When wurtzite GaN with Mg on 6.25% of the cation sites and Mo on 2.08% of the cation sites (stress-free, one quasi-random Ga44Mg3MoN48 cell) is calculated with DFT (r2SCAN) (remark: the same calculation in r2SCAN+rVV10 missed its lab check), the optical permittivity perpendicular to c is 5.56 and the optical permittivity along c is 5.78. When wurtzite Al₀.₇₅Sc₀.₂₅N doped with 8.33% La on the cation sites ((0001) film, in-plane biaxial strain +1%, a single quasi-random Al₃₂Sc₁₂La₄N₄₈ configuration) is calculated with DFT-PBEsol (remark: the same calculation in r2SCAN+rVV10 missed its lab check), the optical permittivity perpendicular to c is 5.79 and the optical permittivity along c is 5.99. When wurtzite-type GaN with scandium on 16.7% of the cation sites, filling adjoining basal planes sequentially (Ga₄₀Sc₈N₄₈ cell at its equilibrium lattice parameters) is calculated with r2SCAN+rVV10 (remark: this method missed its lab check), the optical permittivity perpendicular to c is 5.65 and the optical permittivity along c is 5.69. When wurtzite AlN with Mg on 4.17% of the cation sites and O on 4.17% of the anion sites (stress-free, one quasi-random Al46Mg2N46O2 cell) is calculated with DFT (r2SCAN) (remark: the same calculation in r2SCAN+rVV10 missed its lab check), the optical permittivity perpendicular to c is 4.13 and the optical permittivity along c is 4.31. When wurtzite Al0.67Sc0.33N with Ca on 4.17% of the cation sites and Si on 4.17% of the cation sites (stress-free, one quasi-random Al28Sc16Si2Ca2N48 cell) is calculated with hybrid DFT (HSE06) (remark: the same calculation in r2SCAN+rVV10 missed its lab check), the optical permittivity perpendicular to c is 4.77 and the optical permittivity along c is 4.97. We ran r2SCAN+rVV10 on wurtzite Al₀.₇₅Sc₀.₂₅N doped with 8.33% Y on the cation sites ((0001) film, in-plane biaxial strain +3%, a single quasi-random Al₃₂Sc₁₂Y₄N₄₈ configuration) (remark: this method missed its lab check) and found that its optical permittivity perpendicular to c is 5.10 and its optical permittivity along c is 5.35. We ran DFT (r2SCAN) on Ca and Si co-doped wurtzite AlN (8.33% and 8.33% of cation sites, respectively) ((0001) film, in-plane biaxial strain +1%, a single quasi-random Al₄₀Ca₄Si₄N₄₈ configuration) (remark: the same calculation in r2SCAN+rVV10 missed its lab check) and found that its optical permittivity perpendicular to c is 4.36 and its optical permittivity along c is 4.51. We ran r2SCAN+rVV10 on wurtzite ZnO with Mg on 66.7% of the cation sites ((0001) film at +2% biaxial strain, one quasi-random Mg32Zn16O48 cell) (remark: this method missed its lab check) and found that its optical permittivity perpendicular to c is 3.20 and its optical permittivity along c is 3.28. We ran DFT-PBEsol on wurtzite Al0.67Sc0.33N with Si on 6.25% of the cation sites and compensating vacancies on 2.08% of the cation sites (stress-free, one quasi-random Al28Sc16Si3N48 cell) (remark: the same calculation in r2SCAN+rVV10 missed its lab check) and found that its optical permittivity perpendicular to c is 5.43 and its optical permittivity along c is 5.71. When wurtzite GaN doped with 41.7% Sc on the cation sites (relaxed lattice parameters and positions (zero stress), one Ga₂₈Sc₂₀N₄₈ SQS, no configurational averaging) is calculated with DFT (r2SCAN) (remark: the same calculation in r2SCAN+rVV10 missed its lab check), the optical permittivity perpendicular to c is 5.80 and the optical permittivity along c is 5.99. We ran DFT-PBEsol on wurtzite AlN doped with 16.7% La on the cation sites ((0001) film, in-plane biaxial strain -2%, a single quasi-random Al₄₀La₈N₄₈ configuration) (remark: the same calculation in r2SCAN+rVV10 missed its lab check) and found that its optical permittivity perpendicular to c is 5.65 and its optical permittivity along c is 5.83. We ran r2SCAN+rVV10 on Be and Ge co-doped wurtzite AlN (25% and 25% of cation sites, respectively) (relaxed lattice parameters and positions (zero stress), one Al₂₄Be₁₂Ge₁₂N₄₈ SQS, no configurational averaging) (remark: this method missed its lab check) and found that its optical permittivity perpendicular to c is 4.64 and its optical permittivity along c is 4.81. When Zn and Ti co-doped wurtzite AlN (4.17% and 4.17% of cation sites, respectively) (relaxed lattice parameters and positions (zero stress), one Al₄₄Zn₂Ti₂N₄₈ SQS, no configurational averaging) is calculated with r2SCAN+rVV10 (remark: this method missed its lab check), the optical permittivity perpendicular to c is 4.42 and the optical permittivity along c is 4.67. We ran r2SCAN+rVV10 on wurtzite Al₀.₈₃Sc₀.₁₇N doped with 4.17% In on the cation sites (relaxed lattice parameters and positions (zero stress), one Al₃₈Sc₈In₂N₄₈ SQS, no configurational averaging) (remark: this method missed its lab check) and found that its optical permittivity perpendicular to c is 4.69 and its optical permittivity along c is 4.90. When wurtzite Al₀.₆₇Sc₀.₃₃N doped with 12.5% Y on the cation sites (relaxed lattice parameters and positions (zero stress), one Al₂₆Sc₁₆Y₆N₄₈ SQS, no configurational averaging) is calculated with DFT (r2SCAN) (remark: the same calculation in r2SCAN+rVV10 missed its lab check), the optical permittivity perpendicular to c is 5.28 and the optical permittivity along c is 5.49. When wurtzite Al₀.₆₇Sc₀.₃₃N doped with 8.33% La on the cation sites (relaxed lattice parameters and positions (zero stress), one Al₂₈Sc₁₆La₄N₄₈ SQS, no configurational averaging) is calculated with DFT (r2SCAN) (remark: the same calculation in r2SCAN+rVV10 missed its lab check), the optical permittivity perpendicular to c is 5.43 and the optical permittivity along c is 5.55.